{"compound": "PdAu4Cu3Sn4", "space_group": "C2/m", "system": "-3.6% uniaxial strain along [001]", "method": "DFT-LDA", "remark": "doubtful", "energy relative to the unstrained structure [meV/atom]": 9.406}
{"compound": "trigonal TaW3S7Se", "space_group": "P3m1, no. 156", "method": "DFT-LDA", "remark": "doubtful: it includes the strain energy of another functional's geometry", "formation energy [eV/atom]": -1.16}
{"compound": "monoclinic In2Ga2AsSb3", "space_group": "Pm, no. 6", "method": "DFT (PBEsol)", "calculated density [g/cc]": 5.597, "mean nearest-neighbour (NN) spacing [Å]": 2.631, "unit-cell edge length a [Å]": 7.245, "b lattice parameter [Å]": 4.375, "c-axis length [Å]": 7.574, "lattice parameter β (conventional cell) [degrees]": 90.04}
{"compound": "trigonal Mo2TaS3Se3", "space_group": "P3m1, no. 156", "method": "SevenNet-l3i5 (machine-learned potential)", "remark": "doubtful: it includes the strain energy of another functional's geometry", "formation energy [eV/atom]": -0.78}
{"compound": "trigonal Nb3Ti3C4", "space_group": "P3m1, no. 156", "method": "DFT-LDA", "calculated density [g/cc]": 6.383, "mean nearest-neighbour (NN) spacing [Å]": 2.107, "unit-cell edge length a [Å]": 3.065, "c-axis length [Å]": 15.04, "average distance from the Nb site to its first coordination shell [Å]": 2.167}
{"compound": "ZrHfO4", "space_group": "P-4m2", "system": "-1% biaxial strain in the (001) plane", "method": "PET-OMat-S (machine-learned potential)", "average volume per atom [Å^3/atom]": 11.2}
{"compound": "PbHgSSe", "space_group": "Pmm2", "method": "hybrid DFT (HSE06)", "calculated band-gap energy [eV]": 1.01}
{"compound": "tetragonal Fe3VN", "space_group": "P4/mmm, no. 123", "system": "biaxially strained by -1% in the (110) plane", "method": "DFT (PBEsol)", "remark": "doubtful", "strain component in the direction normal to (110) [%]": 0.687}
{"compound": "trigonal Sn3Ti2S5Se5", "space_group": "P3m1, no. 156", "system": "biaxially strained by +3% in the (0001) plane", "method": "PBE+D3(BJ)", "energy relative to the unstrained structure [meV/atom]": 15.98, "mean in-plane stress (negative in compression) [GPa]": 3.697}
{"compound": "rhombohedral Sn2CoMnO6", "space_group": "R3, no. 146", "system": "biaxially strained by -1.2% in the (0001) plane", "method": "MACE-MPA-0 (machine-learned potential)", "average volume per atom [Å^3/atom]": 12.1}
{"compound": "tetragonal NiPtCs4H4", "space_group": "P4/mmm, no. 123", "method": "DFT (PBE)", "remark": "doubtful: it includes the strain energy of another functional's geometry", "formation energy [eV/atom]": -0.12}
{"compound": "SnNiO2Cl2", "system": "2D sheet, uniaxial strain of -0.75% parallel to the shortest primitive vector", "method": "revPBE", "largest single-site spin moment (m_max) [Bohr magnetons]": 1.562, "energy relative to the unstrained structure [meV/atom]": 0.542, "uniaxial membrane stress (negative in compression) [N/m]": -0.820}